First-principles data

Within DFT-r2SCAN, Zn2Si3O8 (P4332, no. 212) is found to have a magnetic moment per atom of 0.00 Bohr magnetons per atom. thallium strontium zinc oxide (Tl2Sr11Zn23O36) (P1, no. 1) was studied in DFT-HSE06, where its formation energy from the elements equals -1.79 eV per atom. Within DFT-r2SCAN, a (100)-oriented surface of zinc rhodium oxide (ZnRh4O8) (Imm2, no. 44) is found to have a surface energy γ of 1.04 J/m2. KSc3O5 (Cmcm) was studied in r2SCAN+rVV10, where its magnetic moment per atom equals 0.00 Bohr magnetons per atom. Rb2SrO2 (Pbcn) was studied in DFT-HSE06, where its V/N equals 24.3 Å^3/atom. intermetallic Ta3Co2Au3 (P2/m, no. 10) was studied in DFT-r2SCAN, where its theoretical E_gap equals 0.00 eV. titanium zinc nitride (Ti2ZnN) (Cmcm, no. 63) was studied in revTPSS, where its V/N equals 12.4 Å^3/atom. lithium zinc nitride (Li13Zn4N7) (R3m, no. 160) (elements: metals) was studied in DFT-r2SCAN, where its lowest antisite pair formation energy equals 0.21 eV. Within RPBE, the (001) Zr6Ge2Si9P surface (P-1, no. 2) (slab: large) is found to have an energy of hydrogen adsorption with the revised Perdew–Burke–Ernzerhof (RPBE) functional of -0.44 eV, an energy of sulfur adsorption with the revised Perdew–Burke–Ernzerhof (RPBE) functional of -0.97 eV and a ΔE_H* − ΔE_S* (RPBE) of 0.53 eV. Within DFT-r2SCAN, RePt3 (R-3m) is found to have a formation energy from the elements of -0.09 eV per atom. Within DFT-HSE06, magnesium cadmium zinc oxide (Mg2Cd3ZnO6) (C2/m, no. 12) is found to have a theoretical E_gap of 2.28 eV. Within DFT-HSE06, antiperovskite Sr3GeO (Pnma, no. 62) is found to have a theoretical E_gap of 0.73 eV.